Compound, Method, Remark, Result
amorphous In66Al34 oxide, r²SCAN+rVV10, a learned potential made the glass, phonon heat capacity Cv(100 K) in the harmonic approximation 0.175 J g⁻¹ K⁻¹; phonon heat capacity Cv(150 K) in the harmonic approximation 0.263 J g⁻¹ K⁻¹; phonon heat capacity Cv(200 K) in the harmonic approximation 0.333 J g⁻¹ K⁻¹; phonon heat capacity Cv(250 K) in the harmonic approximation 0.386 J g⁻¹ K⁻¹; phonon heat capacity Cv(300 K) in the harmonic approximation 0.426 J g⁻¹ K⁻¹; phonon heat capacity Cv(400 K) in the harmonic approximation 0.478 J g⁻¹ K⁻¹
amorphous Mo–B (72 at.% Mo and 28 at.% B), r2SCAN, a learned potential made the glass, phonon heat capacity Cv(100 K) in the harmonic approximation 0.156 J g⁻¹ K⁻¹; phonon heat capacity Cv(150 K) in the harmonic approximation 0.214 J g⁻¹ K⁻¹; phonon heat capacity Cv(200 K) in the harmonic approximation 0.250 J g⁻¹ K⁻¹; phonon heat capacity Cv(250 K) in the harmonic approximation 0.275 J g⁻¹ K⁻¹; phonon heat capacity Cv(300 K) in the harmonic approximation 0.291 J g⁻¹ K⁻¹; phonon heat capacity Cv(400 K) in the harmonic approximation 0.312 J g⁻¹ K⁻¹
amorphous SiBCaOx (Si:B:Ca = 56:38:6), r²SCAN+rVV10, a learned potential made the glass; the cells have voids, phonon heat capacity Cv(500 K) in the harmonic approximation 1.03 J g⁻¹ K⁻¹; phonon heat capacity Cv(600 K) in the harmonic approximation 1.11 J g⁻¹ K⁻¹
"amorphous Ge–Si–Te–Se (5 at.% Ge, 15 at.% Si, 45 at.% Te and 35 at.% Se)", r²SCAN+rVV10, a learned potential made the glass; the alloy has partly unmixed, phonon heat capacity Cv(500 K) in the harmonic approximation 0.262 J g⁻¹ K⁻¹; phonon heat capacity Cv(600 K) in the harmonic approximation 0.264 J g⁻¹ K⁻¹
amorphous Ga63Zn32Sn5 oxide, r²SCAN+rVV10, a learned potential made the glass, phonon heat capacity Cv(100 K) in the harmonic approximation 0.212 J g⁻¹ K⁻¹; phonon heat capacity Cv(150 K) in the harmonic approximation 0.309 J g⁻¹ K⁻¹; phonon heat capacity Cv(200 K) in the harmonic approximation 0.384 J g⁻¹ K⁻¹; phonon heat capacity Cv(250 K) in the harmonic approximation 0.441 J g⁻¹ K⁻¹; phonon heat capacity Cv(300 K) in the harmonic approximation 0.483 J g⁻¹ K⁻¹; phonon heat capacity Cv(400 K) in the harmonic approximation 0.538 J g⁻¹ K⁻¹
amorphous YHfAlLaOx (Y:Hf:Al:La = 29:28:25:18), r²SCAN+rVV10, a learned potential made the glass, phonon heat capacity Cv(500 K) in the harmonic approximation 0.440 J g⁻¹ K⁻¹; phonon heat capacity Cv(600 K) in the harmonic approximation 0.455 J g⁻¹ K⁻¹
amorphous SnZnSiInOx (Sn:Zn:Si:In = 44:30:14:12), r²SCAN+rVV10, a learned potential made the glass, phonon heat capacity Cv(100 K) in the harmonic approximation 0.183 J g⁻¹ K⁻¹; phonon heat capacity Cv(150 K) in the harmonic approximation 0.268 J g⁻¹ K⁻¹; phonon heat capacity Cv(200 K) in the harmonic approximation 0.335 J g⁻¹ K⁻¹; phonon heat capacity Cv(250 K) in the harmonic approximation 0.385 J g⁻¹ K⁻¹; phonon heat capacity Cv(300 K) in the harmonic approximation 0.423 J g⁻¹ K⁻¹; phonon heat capacity Cv(400 K) in the harmonic approximation 0.473 J g⁻¹ K⁻¹
amorphous SiCaAlOx (Si:Ca:Al = 60:30:10), r²SCAN+rVV10, a learned potential made the glass, phonon heat capacity Cv(100 K) in the harmonic approximation 0.281 J g⁻¹ K⁻¹; phonon heat capacity Cv(150 K) in the harmonic approximation 0.434 J g⁻¹ K⁻¹; phonon heat capacity Cv(200 K) in the harmonic approximation 0.557 J g⁻¹ K⁻¹; phonon heat capacity Cv(250 K) in the harmonic approximation 0.656 J g⁻¹ K⁻¹; phonon heat capacity Cv(300 K) in the harmonic approximation 0.737 J g⁻¹ K⁻¹; phonon heat capacity Cv(400 K) in the harmonic approximation 0.855 J g⁻¹ K⁻¹
amorphous Ni77Y23, r2SCAN, a learned potential made the glass, phonon heat capacity Cv(500 K) in the harmonic approximation 0.372 J g⁻¹ K⁻¹; phonon heat capacity Cv(600 K) in the harmonic approximation 0.375 J g⁻¹ K⁻¹
amorphous ZrLuLaHfOx (Zr:Lu:La:Hf = 64:18:13:5), r²SCAN+rVV10, a learned potential made the glass, phonon heat capacity Cv(500 K) in the harmonic approximation 0.439 J g⁻¹ K⁻¹; phonon heat capacity Cv(600 K) in the harmonic approximation 0.452 J g⁻¹ K⁻¹
amorphous Si71Zr20B9 oxide, r²SCAN+rVV10, a learned potential made the glass, phonon heat capacity Cv(100 K) in the harmonic approximation 0.243 J g⁻¹ K⁻¹; phonon heat capacity Cv(150 K) in the harmonic approximation 0.373 J g⁻¹ K⁻¹; phonon heat capacity Cv(200 K) in the harmonic approximation 0.480 J g⁻¹ K⁻¹; phonon heat capacity Cv(250 K) in the harmonic approximation 0.569 J g⁻¹ K⁻¹; phonon heat capacity Cv(300 K) in the harmonic approximation 0.644 J g⁻¹ K⁻¹; phonon heat capacity Cv(400 K) in the harmonic approximation 0.756 J g⁻¹ K⁻¹
"amorphous Fe–Si–B (73 at.% Fe, 13 at.% Si and 14 at.% B)", r2SCAN, a learned potential made the glass, phonon heat capacity Cv(100 K) in the harmonic approximation 0.233 J g⁻¹ K⁻¹; phonon heat capacity Cv(150 K) in the harmonic approximation 0.337 J g⁻¹ K⁻¹; phonon heat capacity Cv(200 K) in the harmonic approximation 0.401 J g⁻¹ K⁻¹; phonon heat capacity Cv(250 K) in the harmonic approximation 0.441 J g⁻¹ K⁻¹; phonon heat capacity Cv(300 K) in the harmonic approximation 0.466 J g⁻¹ K⁻¹; phonon heat capacity Cv(400 K) in the harmonic approximation 0.496 J g⁻¹ K⁻¹
amorphous HfLaOx (Hf:La = 62:38), r²SCAN+rVV10, a learned potential made the glass, phonon heat capacity Cv(500 K) in the harmonic approximation 0.332 J g⁻¹ K⁻¹; phonon heat capacity Cv(600 K) in the harmonic approximation 0.341 J g⁻¹ K⁻¹
amorphous silicon phosphorus oxide (P/(Si+P) = 0.12), r²SCAN+rVV10, a learned potential made the glass, phonon heat capacity Cv(100 K) in the harmonic approximation 0.261 J g⁻¹ K⁻¹; phonon heat capacity Cv(150 K) in the harmonic approximation 0.410 J g⁻¹ K⁻¹; phonon heat capacity Cv(200 K) in the harmonic approximation 0.535 J g⁻¹ K⁻¹; phonon heat capacity Cv(250 K) in the harmonic approximation 0.641 J g⁻¹ K⁻¹; phonon heat capacity Cv(300 K) in the harmonic approximation 0.731 J g⁻¹ K⁻¹; phonon heat capacity Cv(400 K) in the harmonic approximation 0.870 J g⁻¹ K⁻¹
amorphous Sb12Te88, r²SCAN+rVV10, a learned potential made the glass, phonon heat capacity Cv(500 K) in the harmonic approximation 0.195 J g⁻¹ K⁻¹; phonon heat capacity Cv(600 K) in the harmonic approximation 0.196 J g⁻¹ K⁻¹
amorphous Nb61La17Ti12Si10 oxide, r²SCAN+rVV10, a learned potential made the glass, phonon heat capacity Cv(100 K) in the harmonic approximation 0.200 J g⁻¹ K⁻¹; phonon heat capacity Cv(150 K) in the harmonic approximation 0.299 J g⁻¹ K⁻¹; phonon heat capacity Cv(200 K) in the harmonic approximation 0.375 J g⁻¹ K⁻¹; phonon heat capacity Cv(250 K) in the harmonic approximation 0.432 J g⁻¹ K⁻¹; phonon heat capacity Cv(300 K) in the harmonic approximation 0.476 J g⁻¹ K⁻¹; phonon heat capacity Cv(400 K) in the harmonic approximation 0.533 J g⁻¹ K⁻¹